DFT results

MgFeGaS4 (space group I-4) was studied in r²SCAN, where its magnetic moment equals 0.0 μ_B/atom.